Calculated properties

Task: estimate the DFT-PBEsol result for C incorporated on the In sublattice in zincblende indium monoarsenide in F$\bar{4}$3m (defect charge of +1) (remark: from a small supercell, whose images affect the defect strongly).
Answer: C–As distance to the 4 nearest As neighbors 2.11 Å